| formula | space group | system | theory | cell parameter a [angstrom] | crystal density [g/cm3] | average nearest-neighbor distance ⟨dNN⟩ [angstrom] |
|---|---|---|---|---|---|---|
| Tl3SbCl6 | Fm-3m, #225 | P = 6 GPa | PBE | 10.57 | 5.322 | 2.810 |